Computed values

With r²SCAN+U, we obtain for monoclinic FeVSiO5 (space group C2/c, monoclinic) an E(lowest non-altermagnetic order) − E(lowest altermagnetic order) of -0.1 meV per magnetic atom. Calculations on monoclinic CoTeO4 (space group P2_1/c, monoclinic) with r²SCAN+U yield an E(lowest non-altermagnetic order) − E(lowest altermagnetic order) of -4.7 meV per magnetic atom. Calculations on tetragonal Cr2SbO6 (space group P4_2/mnm, tetragonal) with r²SCAN+U yield an E(lowest non-altermagnetic order) − E(lowest altermagnetic order) of -84.9 meV per magnetic atom. With r2SCAN, we obtain for monoclinic Gd2Mo3O12 (gadolinium molybdenum oxide) (space group C2/c, monoclinic) an E(lowest non-altermagnetic order) − E(lowest altermagnetic order) of 0.0 meV per magnetic atom. Calculations on tetragonal rutile VO2 with r²SCAN+U yield an E(lowest non-altermagnetic order) − E(lowest altermagnetic order) of -25.7 meV per magnetic atom. With r²SCAN+U, we obtain for GaVO3 (space group R3c) an E(lowest non-altermagnetic order) − E(lowest altermagnetic order) of -21.8 meV per magnetic atom. With r²SCAN+U, we obtain for NiOsO4 (space group I41md) an E(lowest non-altermagnetic order) − E(lowest altermagnetic order) of -54.3 meV per magnetic atom. Calculations on CuV2O6 (space group C2) with r²SCAN+U yield an E(lowest non-altermagnetic order) − E(lowest altermagnetic order) of -1.8 meV per magnetic atom. With r²SCAN+U, we obtain for hexagonal Ni6FeO7 (nickel iron oxide) (space group P6_3/mmc, hexagonal) an E(lowest non-altermagnetic order) − E(lowest altermagnetic order) of -49.7 meV per magnetic atom. Calculations on YAg2O4 (space group C2/c) with r2SCAN yield an E(lowest non-altermagnetic order) − E(lowest altermagnetic order) of -2.9 meV per magnetic atom. Calculations on cubic V2SiO4 (space group Fd-3m, cubic) with r²SCAN+U yield an E(lowest non-altermagnetic order) − E(lowest altermagnetic order) of -7.4 meV per magnetic atom. With r2SCAN, we obtain for orthorhombic TbVO3 an E(lowest non-altermagnetic order) − E(lowest altermagnetic order) of -1.1 meV per magnetic atom.